First-principles data

| Compound | Functional | Remark | Hopping barrier on the upper terrace [eV] | Hopping barrier along the step's foot [eV] | Barrier for descending the step by a hop, from its upper edge [eV] | Ehrlich-Schwoebel barrier by a hop (descent saddle less terrace saddle) [eV] | Barrier for descending the step by exchange, from its upper edge [eV] | Ehrlich-Schwoebel barrier by exchange (descent saddle less terrace saddle) [eV] |
|---|---|---|---|---|---|---|---|---|
| a single Bi adatom at a close-packed step of Cu(100) | r2SCAN+rVV10 | this method missed its lab check on barriers | 0.547 | 0.242 | 1.071 | 0.488 | 0.593 | 0.009 |